{"compound": "Co4NiAl3(11-20) slab", "space_group": "R3m", "system": "3.9 Å film", "method": "r2SCAN meta-GGA", "electronic density of states near the Fermi level (within about 0.2 eV) [states/eV per atom]": 0.550, "spin polarization around the Fermi energy [%]": -23.19, "maximum local spin moment [μ_B]": 2.143}
{"compound": "Sc4AgAl3", "space_group": "Pmmm", "system": "neutral point defect Al_Sc (next to 4 Ag and 4 Al), 32-atom cell, from the pure elements", "method": "HSE06 hybrid DFT", "remark": "doubtful: it includes the strain energy of another functional's geometry", "ΔEf [eV]": 0.7}
{"compound": "Hf5In2", "space_group": "P-1", "system": "Zn substituting for In, 1 in 8", "method": "SG4", "electronic density of states near the Fermi level (within about 0.4 eV) [states/eV per atom]": 0.944}
{"compound": "Sr6Rh2Ag", "space_group": "P-31m", "system": "point defect Pd_Rh, 25% Pd", "method": "SCAN", "electronic density of states near the Fermi level (within about 0.4 eV) [states/eV per atom]": 0.544}